{"compound": "interstitial O near the interface of amorphous Al2O3 on β-Ga2O3(-201)", "system": "3.1 Å into the amorphous Al2O3 from interface 1, bonded to 2 Al + 1 O at charge +2, bonded to 3 Al at charge -2", "method": "HSE06", "remark": "one site in one model; a metastable level; its depth differs with its charge; this method missed its lab check; includes rebonding", "vertical level above valence band of β-Ga2O3 (charge -1 to -2) [eV]": 4.94, "lattice relaxation energy following the vertical -1 → -2 transition [eV]": 2.39, "vertical level above valence band of β-Ga2O3 (charge -2 to -1) [eV]": 0.86, "lattice relaxation energy following the vertical -2 → -1 transition [eV]": 1.70, "mass-weighted displacement ΔQ between charge states -1 and -2 [amu^½ Å]": 17.3}
{"compound": "oxygen vacancy near the a-SiO2/β-Ga2O3(010) interface", "system": "0.9 Å into β-Ga2O3 from interface 1, site bonded to 3 Ga", "method": "HSE06", "remark": "one site in one model; a metastable level; this method missed its lab check", "vertical level above valence band of β-Ga2O3 (charge +1 to +2) [eV]": 1.26, "lattice relaxation energy following the vertical +1 → +2 transition [eV]": 1.83, "mass-weighted displacement ΔQ between charge states +2 and +1 [amu^½ Å]": 6.5}